Relaxed structures from a DFT study of these cases:
- solid Pb(C15H27Si)2 (C15H27Si has SMILES Cc1c(C)c([Si](C)(C)C(C)(C)C)[c-](C)c1C); molecular crystal, an ordered model of a disordered crystal
- gaseous Pb(C15H27Si)2 (C15H27Si has SMILES Cc1c(C)c([Si](C)(C)C(C)(C)C)[c-](C)c1C); an ordered model of a disordered crystal

They can include metastable forms, forms that only their symmetry keeps from distorting, and reference structures, such as a clean host or a free molecule. Many lattices were held, and may come from another functional.

The crystal (Pb(C15H27Si)2), relaxed in rev-vdW-DF2 with the lattice free:
{"group": "P2_1/c", "cell": {"a": 12.782, "b": 9.211, "c": 17.679, "beta": 130.4}, "sites": [["C", "4e", 0.0216, 0.7348, 0.0324], ["C", "4e", 0.0682, 0.5968, 0.6632], ["C", "4e", 0.0899, 0.5383, 0.2264], ["C", "4e", 0.1335, 0.7024, 0.6368], ["C", "4e", 0.2216, 0.7425, 0.9186], ["C", "4e", 0.2391, 0.6183, 0.6387], ["C", "4e", 0.275, 0.1667, 0.4239], ["C", "4e", 0.2885, 0.5052, 0.1915], ["C", "4e", 0.3509, 0.7451, 0.9323], ["C", "4e", 0.3631, 0.7121, 0.3596], ["C", "4e", 0.422, 0.2145, 0.4963], ["C", "4e", 0.4324, 0.2104, 0.1425], ["C", "4e", 0.4819, 0.1401, 0.3868], ["C", "4e", 0.4827, 0.7014, 0.0205], ["C", "4e", 0.4946, 0.2331, 0.0947], ["H", "4e", 0.0096, 0.1502, 0.8375], ["H", "4e", 0.0163, 0.5065, 0.6089], ["H", "4e", 0.0182, 0.0173, 0.6541], ["H", "4e", 0.0287, 0.6059, 0.2364], ["H", "4e", 0.0328, 0.1774, 0.0236], ["H", "4e", 0.0563, 0.1736, 0.4717], ["H", "4e", 0.0648, 0.661, 0.0096], ["H", "4e", 0.1367, 0.6886, 0.8487], ["H", "4e", 0.1405, 0.0464, 0.7844], ["H", "4e", 0.1465, 0.5486, 0.7374], ["H", "4e", 0.1846, 0.6484, 0.4172], ["H", "4e", 0.1882, 0.5293, 0.5833], ["H", "4e", 0.2011, 0.054, 0.6256], ["H", "4e", 0.2136, 0.2117, 0.4418], ["H", "4e", 0.2251, 0.1995, 0.3471], ["H", "4e", 0.2381, 0.6819, 0.9793], ["H", "4e", 0.2669, 0.0472, 0.4231], ["H", "4e", 0.2903, 0.6881, 0.6206], ["H", "4e", 0.319, 0.5691, 0.7122], ["H", "4e", 0.3205, 0.2274, 0.0891], ["H", "4e", 0.348, 0.5529, 0.1727], ["H", "4e", 0.3545, 0.0761, 0.7505], ["H", "4e", 0.3775, 0.1717, 0.3199], ["H", "4e", 0.4467, 0.6772, 0.124], ["H", "4e", 0.4505, 0.1005, 0.1734], ["H", "4e", 0.4746, 0.2126, 0.7041], ["H", "4e", 0.4844, 0.0199, 0.3887], ["Pb", "2b", 0.5, 0, 0], ["Si", "4e", 0.2222, 0.6417, 0.2315]]}

A free molecule (30 C, 54 H, 1 Pb and 2 Si atoms), relaxed in rev-vdW-DF2:
87
pbc="F F F"
H 1.368 3.862 3.49
H 2.483 5.176 3.944
H 1.842 5.092 2.286
H 4.293 5.147 1.428
H 4.852 5.211 3.116
H 5.469 3.948 2.026
H 4.736 2.184 3.769
H 4.11 3.488 4.804
H 3.039 2.146 4.327
H -2.138 -3.006 -4.354
H -3.445 -4.123 -4.824
H -2.082 -4.718 -3.848
H -3.755 -5.584 -2.077
H -5.079 -4.995 -3.109
H -4.988 -4.484 -1.407
H -5.071 -2.008 -2.19
H -5.177 -2.602 -3.864
H -3.902 -1.442 -3.414
H -1.074 -2.033 3.244
H 0.64 -2.441 3.447
H -0.186 -1.44 4.656
H -2.547 -0.429 2.644
H -2.353 1.031 3.627
H -2.694 1.172 1.893
H 0.231 2.641 -2.575
H -1.352 2.691 -1.772
H -1.249 2.409 -3.52
H 1.88 1.263 -3.268
H 1.285 0.391 -4.689
H 2.359 -0.423 -3.536
H 3.476 -0.903 1.991
H 3.464 -0.128 3.581
H 2.605 -1.655 3.338
H -0.614 3.682 2.114
H 0.028 3.41 0.484
H -1.566 2.774 0.931
H -3.419 -0.172 -0.383
H -3.77 0.504 -1.984
H -2.87 1.462 -0.799
H 0.174 -3.347 -3.689
H 0.998 -3.37 -2.124
H 1.668 -2.425 -3.465
H 1.888 4.312 -0.038
H 3.468 3.812 -0.673
H 2.031 2.817 -0.993
H 4.929 0.893 1.682
H 4.177 0.622 0.092
H 5.193 2.053 0.361
H -0.719 -4.913 -1.807
H -1.824 -5.27 -0.461
H -0.434 -4.197 -0.203
H -4.218 -2.087 0.107
H -2.689 -2.189 1.013
H -3.627 -3.66 0.678
C 2.205 4.481 3.129
C 4.57 4.525 2.295
C 3.849 2.806 3.973
C -2.75 -3.855 -4.006
C -4.381 -4.705 -2.301
C -4.471 -2.317 -3.062
C -0.1 -1.636 3.572
C -2.131 0.59 2.637
C -0.768 2.179 -2.551
C 1.518 0.282 -3.614
C 2.842 -0.691 2.865
C -0.541 2.941 1.297
C -3.002 0.442 -1.192
C 0.731 -2.721 -2.971
C 2.529 3.439 -0.231
C 4.445 1.395 0.832
C -1.216 -4.478 -0.928
C -3.312 -2.692 0.254
C 3.414 3.615 2.741
C -3.539 -3.495 -2.737
C 0.276 -0.394 2.819
C -0.656 0.597 2.366
C -0.699 0.698 -2.325
C 0.319 -0.174 -2.836
C 1.586 0.059 2.513
C 0.085 1.662 1.775
C -1.71 -0.11 -1.727
C -0.064 -1.512 -2.558
C 1.495 1.337 1.85
C -1.325 -1.5 -1.855
Si 2.931 2.421 1.315
Si -2.324 -3 -1.333
Pb 0.353 -0.337 -0.01
